Relaxed structures from a DFT study of Al on Si's site next to Ti on Si's site in SiC (P63mc); 4H polytype, on the Si site with 4 C at 1.89 to 1.90 Å and the Si site with 4 C at 1.88 to 1.89 Å

They can include metastable forms, forms that only their symmetry keeps from distorting, and reference structures, such as a clean host or a free molecule. Many lattices were held, and may come from another functional. Learned potentials proposed many of the starting structures, and made any amorphous part.

A supercell with the defect (1 Al, 80 C, 78 Si and 1 Ti atoms, charge -1), relaxed in r2SCAN:
160
Lattice="-6.1558 10.6622 0 7.6948 -2.6655 -10.0772 -12.3116 -5.3311 0" pbc="T T T"
Si -6.155 -5.331 -10.067
Si -4.608 2.669 -10.076
Si -1.55 2.672 -10.071
Si -3.077 5.317 -10.071
C -6.154 -5.329 -8.163
C -3.068 -5.327 -8.198
C -7.701 -2.661 -8.197
C -4.609 -2.657 -8.197
C -1.537 -2.663 -8.19
C 1.54 -2.664 -8.187
C 4.615 -2.672 -8.197
C -9.236 0 -8.191
C -6.16 0 -8.189
C -3.074 0.006 -8.194
C -0.001 0.002 -8.19
C 3.07 0.004 -8.198
C -10.773 2.659 -8.198
C -7.697 2.663 -8.189
C -4.625 2.66 -8.179
C -1.529 2.663 -8.175
C 1.539 2.666 -8.189
C -6.149 5.334 -8.193
C -3.076 5.34 -8.177
C 0 5.331 -8.191
Si -4.592 -6.232 -7.565
Si -3.076 -3.552 -7.557
Si 0.001 -3.554 -7.558
Si -6.154 -3.525 -7.564
Si -7.698 -0.886 -7.557
Si -4.613 -0.877 -7.562
Si -1.541 -0.885 -7.558
Si 1.533 -0.887 -7.557
Si 4.594 -0.901 -7.566
Si -9.234 1.775 -7.556
Si -6.157 1.776 -7.553
Si -3.077 1.782 -7.557
Si 0 1.777 -7.552
Si 3.077 1.778 -7.56
Si -7.684 4.442 -7.562
Si -4.613 4.441 -7.558
Si -1.54 4.443 -7.556
Si 1.537 4.443 -7.559
Si -3.08 7.106 -7.551
Si -0.002 7.107 -7.56
C -7.811 -6.285 -5.707
C -9.236 -3.553 -5.663
C -3.078 -3.552 -5.666
C -6.154 -3.415 -5.706
C -10.774 -0.889 -5.662
C -7.704 -0.873 -5.662
C -4.605 -0.855 -5.678
C -1.546 -0.885 -5.663
C 1.512 -0.888 -5.662
C -12.313 1.777 -5.664
C -9.226 1.763 -5.662
C -6.156 1.777 -5.661
C -3.072 1.787 -5.662
C 0.001 1.777 -5.657
C -10.653 4.378 -5.706
C -7.66 4.439 -5.679
C -4.61 4.438 -5.663
C -1.535 4.445 -5.66
C -6.157 7.108 -5.664
C -3.091 7.091 -5.656
Ti -6.15 -5.327 -5.085
Si -1.541 -2.665 -5.038
Si -7.701 -2.645 -5.035
Si -4.604 -2.623 -5.032
Si -12.31 0.001 -5.037
Si -9.233 0.001 -5.036
Si -6.154 0.005 -5.039
Si -3.075 0.015 -5.038
Si -0.013 0.001 -5.035
Si 3.051 -0.005 -5.036
Si -10.759 2.652 -5.035
Si -7.689 2.667 -5.039
Si -4.616 2.665 -5.04
Si -1.536 2.671 -5.037
Si 1.538 2.666 -5.036
Si -9.191 5.323 -5.032
Si -6.141 5.329 -5.039
Si -3.078 5.322 -5.036
Si -4.622 7.996 -5.038
Si -1.556 7.978 -5.034
C -4.615 -2.58 -3.182
C -6.163 0.009 -3.151
C -7.689 2.655 -3.151
C -9.157 5.291 -3.182
C -6.135 5.331 -3.151
C -7.696 7.996 -3.152
C -4.62 7.995 -3.15
C -9.26 -5.332 -3.148
C -10.774 -2.665 -3.147
C -7.697 -2.665 -3.148
C -12.308 0 -3.148
C -9.235 -0.001 -3.148
C -3.069 0.018 -3.149
C -0.01 0.001 -3.147
C -13.863 2.644 -3.146
C -10.772 2.664 -3.148
C -4.615 2.664 -3.15
C -1.534 2.671 -3.147
C -12.398 5.28 -3.114
C -3.075 5.322 -3.147
Si -7.709 -4.452 -2.519
Si -10.784 -4.445 -2.518
Si -12.309 -1.775 -2.517
Si -9.23 -1.777 -2.518
Si -6.142 -1.772 -2.529
Si -3.088 -1.77 -2.53
Si -13.853 0.879 -2.517
Si -10.769 0.892 -2.518
Si -7.692 0.889 -2.521
Si -4.618 0.887 -2.523
Si -1.541 0.896 -2.516
Si -12.325 3.546 -2.518
Si -3.077 3.55 -2.517
Si -15.394 3.551 -2.521
Si -9.221 3.564 -2.53
Si -6.155 3.554 -2.525
Al -10.764 6.223 -2.52
Si -7.692 6.205 -2.53
Si -4.611 6.217 -2.521
Si -6.162 8.881 -2.522
C -10.776 -4.443 -0.624
C -12.311 -1.777 -0.62
C -9.231 -1.775 -0.625
C -6.152 -1.777 -0.627
C -13.851 0.885 -0.623
C -10.769 0.889 -0.625
C -7.692 0.889 -0.624
C -4.617 0.888 -0.626
C -1.54 0.891 -0.619
C -12.314 3.545 -0.617
C -15.39 3.553 -0.625
C -9.231 3.557 -0.627
C -6.156 3.555 -0.628
C -3.077 3.552 -0.62
C -13.859 6.221 -0.617
C -7.694 6.217 -0.627
C -4.617 6.219 -0.626
C -9.234 8.884 -0.629
C -6.156 8.883 -0.627
C -10.771 6.219 -0.538
Si -10.768 -2.664 -0.004
Si -7.689 -2.665 -0.005
Si -12.307 0.003 -0.003
Si -9.231 0.001 -0.001
Si -6.155 -0.005 -0.002
Si -3.08 -0.007 -0.006
Si -0.001 -0.004 -0.004
Si -13.85 2.665 0
Si -10.77 2.67 -0.005
Si -7.698 2.668 -0.004
Si -4.622 2.665 -0.005
Si -15.389 5.331 0
Si -6.16 5.332 -0.004
Si -3.08 5.332 -0.003
Si -7.699 7.993 -0.008
Si -4.618 7.996 -0.003
